Simulation summary

crystal, space group, system, theory, result
Mn2Ni4AuSi, R-3m, -, DFT-PBEsol, "ρ 9.973 g cm⁻³; average nearest-neighbor distance ⟨d_NN⟩ 2.380 angstrom; cell length a 4.051 angstrom; cell parameter along the c axis 20.02 angstrom; ⟨d_NN⟩ (Au site, 14-fold coordination) 2.695 angstrom"
PtCuAl3, P3m1, +2% biaxial strain in the (0001) plane, DFT-PBE, perpendicular strain ε_⊥ along the (0001) normal -0.780 %